Q: What does r²SCAN+SOC give for an In dopant on a Ga site (site 1 of 4) in orthorhombic As3 Ga6 P2 Sb1 (Pmm2) (1 out of 12)?
A: The substitution energy is 0.32 eV.

Q: What does PBEsol give for tetragonal Bi2 Ti4 V1 (I4/mcm)?
A: The elastic constant C33 is 143.2 GPa, the elastic constant C44 is 40.22 GPa, the Poisson's ratio (Hill average) is 0.248, the longitudinal speed of sound in a polycrystal is 4.153 km/s, the transverse speed of sound in a polycrystal is 2.405 km/s and the elastic Debye temperature is 294.3 K.

Q: What does PBEsol+DMFT give for trigonal Mo3 S2 Te6 W1 (P3m1)?
A: The largest lasting moment of a d shell in the paramagnet is 0.111 μB and the largest instantaneous moment of a d shell is 1.782 μB.

Task: estimate the r2SCAN result for a neutral Ti monovacancy in tetragonal Ir2 La1 Ti2 (I4/mmm) (25 atoms/cell).
Answer: mean outward shift of the defect site's first shell of neighbours 0.151 Å and largest shift of a host atom 0.153 Å

Task: estimate the r²SCAN+D3(BJ)-ATM+SOC result for a neutral Sn monovacancy in a sheet of Pd1 Se4 Sn1 (36-atom supercell, referenced to the pure elements) (remark: doubtful: it includes the strain energy of another functional's geometry).
Answer: formation energy 3.97 eV

Task: estimate the HSE06 result for tetragonal Co3 Fe1 (1 0 0) (I4/mmm) (film 5.2 angstroms in thickness).
Answer: calculated band gap 0.00 eV

Q: What does PBEsol give for orthorhombic Ga2 Ir1 La1 Pt1 (Cmme)?
A: The density of states within about 0.4 eV of the Fermi level is 0.518 states/eV per atom.

Task: estimate the rev-vdW-DF2 result for a neutral Ge monovacancy (site 1 of 3) in tetragonal Ge4 In1 La2 Pt3 (P4̄m2) (30-atom supercell, referenced to the pure elements) (remark: doubtful: it includes the strain energy of another functional's geometry).
Answer: formation energy 1.51 eV

Task: estimate the r2SCAN result for a neutral Ca monovacancy in monoclinic Ca2 O3 V1 (C2/m) (48 atoms/cell) (remark: doubtful).
Answer: net spin moment of the cell 0.136 μB and largest spin moment on one atom 2.263 μB

Q: What does HSE06+D3(BJ) give for a sheet of monoclinic Hf1 Se6 Ti1 V1 (Cm) (2 ML)?
A: The calculated band gap is 0.00 eV.

Task: estimate the PBEsol result for tetragonal Ag1 In4 Zr5 (P4/mmm).
Answer: volume 20.8 Å³ per atom

Task: estimate the r2SCAN result for a Ru dopant on an Ir site (site 2 of 3) in tetragonal Cr1 Ir5 (P4/mmm) (1 out of 45).
Answer: lattice constant a 2.699 Å, lattice constant c 11.32 Å, mean distance from the doped site to its 12 nearest neighbours 2.709 Å and change in volume per atom -0.094 %

Q: What does r2SCAN give for LuPdPb (P-62m)?
A: The volume is 21.8 Å³ per atom.

Q: What does r2SCAN give for the (11-20) surface of BaSrPtSi (R3m) (10.7 Å film)?
A: The mean distance to the nearest neighbour is 2.772 Å, the distance between the film's outermost nuclei is 9.329 Å and the shortest distance between two atoms is 2.363 Å.

Q: What does PET-OMat-S (machine-learned potential) give for tetragonal Ni4 Sb2 Y1 (P4₂/mnm)?
A: The volume is 16.3 Å³ per atom.

Q: What does LDA give for monoclinic Se5 Si1 Y5 (0 1 0) (C2/m) (film 8.5 angstroms in thickness) (remark: doubtful: it includes the strain energy of another functional's geometry)?
A: The surface energy is 0.75 J/m².

Task: estimate the PBEsol result for a neutral Pd vacancy in MnPd2Ga (I4/mmm) (32-atom cell).
Answer: density of states within about 0.4 eV of the Fermi level 0.438 states/eV per atom, spin polarisation near the Fermi level -23.18 %, net spin moment of the cell 32.02 μB and largest spin moment on one atom 3.769 μB

Task: estimate the TASK result for monoclinic Ag2 Ba1 Se2 Si1 Te2 (1 0 0) (C2) (film 11.0 angstroms in thickness) (remark: doubtful: the cells may differ in a second way, such as a distortion that only some of them made, so their differences needn't come from the stated change).
Answer: ionization energy 5.20 eV

Task: estimate the HSE06 result for a neutral Sn monovacancy (site 2 of 3) in orthorhombic Ag1 Sn5 (Fmmm) (24-atom cell, Sn-rich growth conditions) (remark: doubtful: it includes the strain energy of another functional's geometry).
Answer: formation energy 0.34 eV

Q: What does r2SCAN give for the (11-20) surface of LuTlS2 (R-3m) (3.9 Å film)?
A: The surface energy is 0.53 J/m².

Q: What does r2SCAN give for tetragonal Al1 Mo1 Sb1 (1 0 0) (I4mm) (film 6.9 angstroms in thickness)?
A: The density of states within about 0.2 eV of the Fermi level is 0.981 states/eV per atom.

Q: What does rev-vdW-DF2 give for a sheet of orthorhombic S1 Se1 W1 (Pnnm) (2 ML)?
A: The electron affinity is 4.00 eV.

Q: What does r2SCAN give for neutral O in an interstitial position in tetragonal Bi3 Ga1 Hf2 (P4̄m2) (24 atoms/cell)?
A: The largest shift of a host atom is 0.513 Å.

Task: estimate the r²SCAN+rVV10 result for a neutral Mn monovacancy in rhombohedral F6 Hg1 Mn1 (R3̄) (32 atoms/cell).
Answer: net spin moment of the cell 11 μB and largest spin moment on one atom 2.549 μB